Computed values

## low-cristobalite SiO2(101) carrying 4.9 single (Q³) SiOH groups per 100 Å², reaction O-H* + Si(NMe2)4 → O-Si(NMe2)3* + HNMe2 (first ligand exchange), in-plane supercell area of 1.63 nm²
r2SCAN+rVV10 results
ΔZPE‡ relative to the adsorbed pre-reaction complex: 0.03 eV
zero-point vibrational energy (ZPVE) correction to the transition state energy with respect to the isolated reactants: 0.06 eV
ZPE correction to the pre-reaction adsorption energy: 0.03 eV
change in zero-point energy from isolated reactants to isolated products: -0.01 eV

## RuAl(110) with 1.0 Cl per square nanometre adsorbed on its terrace, etch step *RuCl2 + *Cl → RuCl3(g) (the Ru is an adatom, and takes Cl from the terrace), surface area of 1.00 nm² per cell
r2SCAN+rVV10 results
remark: its electronic state is in doubt; r2SCAN+rVV10's magnetism here may be an artefact
ZPE correction to Ea: -0.02 eV

## β-ZrF4(100) with one added ZrF4 unit, ligand transfer F* + BCl3 → Cl* + BFCl2, which hands Cl to the added Zr atom (originally bonded to 6 F), surface area of 1.54 nm² per cell
r2SCAN+rVV10 results
change in zero-point energy from the adsorbed state to the transition state: -0.01 eV
ΔZPE‡ (separated reactants → TS): 0.01 eV
ZPE correction to the adsorption energy before reaction: 0.04 eV
zero-point vibrational energy correction to the overall reaction energy, separated reactants to separated products: 0.02 eV

## (110) surface of AlAs, otherwise clean, reaction SH* → S* + H* (decomposition of an adsorbed fragment; the group's H moves to a surface As atom that is three or more bonds from its site, and its S atom bonds to a surface Al atom that is two bonds from its site) at two bonded surface atoms (Al-SH and As-H), in-plane supercell area of 1.36 nm²
r2SCAN+rVV10 results
remark: the saddle covers only part of the step
ZPE correction to Ea: 0.00 eV

## H-terminated Ge(111) (one H per surface Ge atom), etch step (*Ge)GeHCl2 → *GeCl + GeHCl(g) (GeHCl leaving), simulation cell of 1.25 nm²
r2SCAN+rVV10 results
remark: the saddle may be that of another motion
ZPVE correction to the barrier height: -0.06 eV

## fluorinated α-Al2O3(0001), with 15.3 F per nm², ligand transfer F* + In(CH3)3 → CH3* + InF(CH3)2, which hands CH3 to a top Al atom (originally bonded to 3 O and 3 F), 1.37 nm² cell
r2SCAN+rVV10 results
change in zero-point energy from the adsorbed state to the transition state: -0.01 eV
ΔZPE‡ (separated reactants → TS): 0.00 eV
ZPE correction to the adsorption energy before reaction: 0.01 eV
zero-point vibrational energy correction to the overall reaction energy, separated reactants to separated products: 0.03 eV

## hydroxylated monoclinic ZrO2(-111) surface with a bridging OH density of 4.5 nm⁻², reaction O-H* + O-ZrBr3* → (O)2ZrBr2* + HBr (later ligand exchange; following O-H* + ZrBr4 → O-ZrBr3* + HBr; the grafted Zr is bonded to two O and one OH of the surface), A = 1.33 nm² per surface cell
r2SCAN+rVV10 results
remark: the saddle may be that of another motion
ΔZPE(Ea) from an intermediate state: -0.12 eV

## hydroxylated cubic bixbyite In2O3(111) with 3.4 bridging OH groups per nm², reaction O-H* + Zr(NMe2)4 → O-Zr(NMe2)3* + HNMe2 (first ligand exchange), A = 1.78 nm² per surface cell
r2SCAN+rVV10 results
ΔE_ZPE of the intrinsic activation barrier (adsorbed state → TS): -0.08 eV
difference in zero-point energy between the transition state and the separated reactants: -0.06 eV
ZPE correction to the adsorption energy of the unreacted adsorbed state: 0.03 eV
zero-point vibrational energy (ZPVE) correction to the reaction energy between separated reactants and separated products: 0.06 eV